Simulation summary

* Ta2MoWSe8 (space group Pm, monoclinic): r2SCAN+D3(BJ) mean Ta–neighbor distance (6 nearest neighbors) 2.576 Å
* Ta3NbN4O4 (space group Cm): DFT (r2SCAN) mean Ta–neighbor distance (6 nearest neighbors) 2.063 Å, mean Nb–neighbor distance (6 nearest neighbors) 2.049 Å
* TaNbW6S12Se4 (space group Imm2): r2SCAN+D3(BJ) mean Ta–neighbor distance (6 nearest neighbors) 2.546 Å
* Ta2VO6 (space group C2/m, monoclinic): hybrid DFT (HSE06) mean Ta–neighbor distance (6 nearest neighbors) 2.012 Å
* HfTa2Te6 (space group C2/m): r2SCAN+D3(BJ) mean Ta–neighbor distance (6 nearest neighbors) 2.813 Å
* Ta2Nb2N5 (space group Cm, monoclinic): DFT (r2SCAN) mean Ta–neighbor distance (6 nearest neighbors) 2.145 Å, mean Nb–neighbor distance (6 nearest neighbors) 2.179 Å